Computed values

## PbCl2-type BaBrCl [Pnma]
r2SCAN+rVV10 results
E(VB) − E(VB−1): 0.02 eV

## RbY(SeO₄)₂ [P3̄, no. 147]
r2SCAN results
E(VB) − E(VB−1): 0.00 eV

## ordered K₀.₅Na₀.₅BH₄ [R3̄m, no. 166]
r2SCAN results
E(VB) − E(VB−1): 0.12 eV

## CH₅BN₂S [Pnma, no. 62]
r2SCAN+rVV10 results
E(VB) − E(VB−1): 0.00 eV

## C17H16N2O4 [P-1]
r2SCAN+rVV10 results
E(VB) − E(VB−1): 0.01 eV

## TbOI [P4/nmm]
r2SCAN+rVV10 results
E(VB) − E(VB−1): 0.00 eV

## Bi₄V₂O₁₁ [Cm, no. 8]
r2SCAN results
E(VB) − E(VB−1): 0.40 eV

## CsAuBrCl₂ [I4/mmm, no. 139]
r2SCAN+rVV10 results
E(VB) − E(VB−1): 0.73 eV

## Ba₂AuScO₆ [R3̄m, no. 166]
r2SCAN results
E(VB) − E(VB−1): 0.02 eV

## C₂H₇N [P2₁/c, no. 14]
r2SCAN+rVV10 results
E(VB) − E(VB−1): 0.00 eV

## CePtBr₆ [C2/m, no. 12]
r2SCAN+rVV10 results
E(VB) − E(VB−1): 0.39 eV

## Li₃PaGe₂Se₆ [C2/m, no. 12]
r2SCAN results
E(VB) − E(VB−1): 0.44 eV

## NaLi2Bi3S6 [C2/m]
r2SCAN results
E(VB) − E(VB−1): 0.08 eV

## C₁₈H₁₅FO [Pc, no. 7]
r2SCAN+rVV10 results
E(VB) − E(VB−1): 0.00 eV

## Na₂CoCuH₆ [P3̄m1, no. 164]
r2SCAN results
E(VB) − E(VB−1): 0.00 eV

## Bi3GaSe6 [Cmc21]
r2SCAN+rVV10 results
E(VB) − E(VB−1): 0.05 eV

## B₂Cl₄ [Pbca, no. 61]
r2SCAN+rVV10 results
E(VB) − E(VB−1): 0.00 eV

## Rb2Tc3Se6 [C2/c]
r2SCAN+rVV10 results
E(VB) − E(VB−1): 0.00 eV

## Na3GaH6 [Cmc21]
r2SCAN results
E(VB) − E(VB−1): 0.50 eV

## K3CuTe2 [R-3c]
r2SCAN+rVV10 results
E(VB) − E(VB−1): 0.00 eV

## (UO2)2(C2O4)(OH)2·2H2O [P-1]
r2SCAN+rVV10 results
E(VB) − E(VB−1): 0.32 eV

## Cd₂ZnSe₂S [Cmc2₁, no. 36]
r2SCAN+rVV10 results
E(VB) − E(VB−1): 0.00 eV

## Ca₃Zr₂SnN₆ [C2/m, no. 12]
r2SCAN results
E(VB) − E(VB−1): 0.00 eV

## C₆H₉N₅O₄ [P1̄, no. 2]
r2SCAN+rVV10 results
E(VB) − E(VB−1): 0.00 eV